[r²SCAN with a full core hole] amorphous InGaZnO_x (In/Ga/Zn molar ratio 2/1/1), O atom (neighbours Ga at 1.86 Å (which has 5 O), Zn at 1.87 Å (4 O), In at 2.05 Å (5 O); 2.51 Å from the defect) at an O vacancy (charge +2; the missing O was bonded to 2 In and 2 Zn; nearest metals Zn at 2.2 Å, Zn at 2.4 Å, In at 2.5 Å, In at 2.7 Å and Ga at 2.9 Å), 1 eV smearing, energy calibration from the experimental ZnO peak position (remark: such values missed their lab check; a learned potential made the glass; includes a lasting rearrangement of the glass): O K-edge absorption onset at a cross section of 0.25 Mb = 531.55 eV, center of gravity of the O K-edge absorption from 528 to 548 eV = 539.03 eV, O K-edge XAS peak position (1st of 5 peaks) = 533.4 eV, energy of the 2nd of 5 maxima in the oxygen K-edge X-ray absorption spectrum = 535.5 eV, E_peak (O K-edge absorption, peak 3 of 5) = 538.1 eV, location of the 4th of 5 maxima in the O K-edge absorption cross-section = 541.8 eV
[PBEsol ΔSCF on r²SCAN geometries] TiN(001)/amorphous HfO2/TiN(001) with an excess of 5.2 O atoms nm⁻², N atom (bonded to 5 Ti at 2.10 to 2.20 Å and 1 Hf at 2.66 Å; in the electrode's outer plane) in a stack (remark: atoms' shifts narrowly missed their lab check; one small model of the interface; the stack has a lower, rebuilt form): N 1s BE (vs. EF, calibrated to one measured line) = 396.84 eV, ΔBE (N 1s, vs. electrode-interior mean) = -0.66 eV, initial-state ΔBE(N 1s) vs. mean line in the electrode interior = -0.54 eV, final-state (screening) contribution to the N 1s binding-energy shift, referenced to the electrode-interior average = -0.12 eV
[scalar-relativistic CCSD(T)] neutral Ca atom interacting with a neutral W atom in vacuum, lowest electronic state found, relative to the separated-atom limit (remark: not checked against measurements; lacks spin-orbit coupling, which matters here; less sure, as one determinant describes the pair poorly): energy relative to the separated atoms at R = 2 Å = 2.289 eV
[r²SCAN] a-GaZnO (Ga:Zn = 1:5), Zn atom (bonded to 4 O; 3.84 Å from the defect) at an O vacancy (charge +2; the missing O was bonded to 1 Ga and 2 Zn; nearest metals Zn at 2.0 Å, Ga at 2.0 Å, Zn at 2.5 Å, Zn at 3.2 Å and Ga at 3.2 Å) (remark: such values missed their lab check; a learned potential made the glass): nuclear quadrupole coupling constant C_Q of ⁶⁷Zn = -7.4 MHz, asymmetry parameter η of the electric field gradient tensor = 0.17
[r²SCAN+rVV10//rev-vdW-DF2] surface reaction MoCl3(a) → MoCl2(a) + Cl(a) on the Si termination of hexagonal MoSi2(10-11) (remark: this method puts whole depositions too far uphill; the surface itself rearranges; a bond is so stretched that an adsorbate may be little more than its pieces): reaction energy with each species adsorbed separately = -0.90 eV
[r²SCAN+rVV10] (0001) slab of Al0.67Sc0.33N in the wurtzite structure between the SrO faces of shorted SrMoO3(001) electrodes, 8 cation planes thick, ordered alloy with zigzag chains of the rarer cation, cubic perovskite SrMoO3 strained to fit the film, abrupt single-domain model, at the interface that the polarization points away from (remark: not checked against measurements; an electrode reconstructed): areal density of contacts between scandium in the film and oxygen in the electrode = 1.2 per nm², min. contact length (film Sc to electrode O) = 2.08 angstrom, mean contact distance d(Sc_film–O_electrode) = 2.08 angstrom, areal density of contacts between nitrogen in the film and strontium in the electrode = 13.3 per nm², min. contact length (film N to electrode Sr) = 2.60 angstrom, mean contact distance d(N_film–Sr_electrode) = 2.84 angstrom
[r²SCAN on HSE06 geometries] monoclinic HfO2, B at the Hf position (B_Hf), charge +1, spin 1, about C1 symmetry, nucleus: O with 3 Hf at 2.21 to 2.28 Å and 2 O at 2.51 to 2.53 Å, with the most spin (remark: a lower, rearranged state exists): ¹⁷O NQCC = -12.5 MHz, integrated spin magnetization in the atom's Voronoi volume = 0.744 electrons
[r²SCAN+rVV10] perovskite cell of 8 SrTiO3 units with 1 of its strontium atoms replaced by calcium, stress-free P1 structure (remark: not checked against measurements): O contribution to the valence band maximum = 0.98, fractional contribution of titanium to the conduction band edge = 0.93